Nb2WSi3C6 (P3m1), Sn substituting for C (site 1 of 6), 1 in 24 by r2SCAN+SOC → electronic density of states near the Fermi level (within about 0.4 eV) 0.286 states/eV per atom
trigonal GeBi4Se7 (P-3m1), Pb_Bi center (site 2 of 2), 1/12 substitution by PET-OMat-S (machine-learned potential) (remark: doubtful: it includes the strain energy of another functional's geometry) → substitutional energy 0.13 eV
orthorhombic AlGa2N3 (100) surface (Cmc2_1), 9.5 Å thick film by HSE06@PBE → VBM depth below vacuum 6.78 eV
Zr3TaN2 (Cmcm), neutral N vacancy (next to 1 Ta and 5 Zr), 24-atom cell, from the pure elements by r2SCAN+D3(BJ) → E_form 4.34 eV
PbCdBr2I2 (C2/m), sheet, 4 layers by DFT (LDA) → theoretical VBM–CBM gap 2.28 eV
tetragonal MoCr8 (101) surface (I4/mmm), 10.8 Å thick film by DFT-PBEsol → workfunction 4.16 eV
orthorhombic Ti3WSi8 (C222), neutral V_Si center (next to 5 Si, 4 Ti and 1 W), 24-atom simulation cell, with respect to the elemental phases by DFT (LDA) (remark: doubtful: it includes the strain energy of another functional's geometry) → E_form 2.48 eV
hexagonal Gd3Ag3Si2Ge (P-62m) by SevenNet-0 (machine-learned potential) → elastic constant C44 36.56 GPa, highest Γ-point phonon frequency of the simulation cell 243.6 cm^-1, ΔH_mix relative to GdAgSi (P-62m) and GdAgGe (P-62m) 4.891 meV atom⁻¹, ν_VRH 0.332, isotropic aggregate V_P 3.887 km s⁻¹, polycrystalline shear wave velocity 1.951 km s⁻¹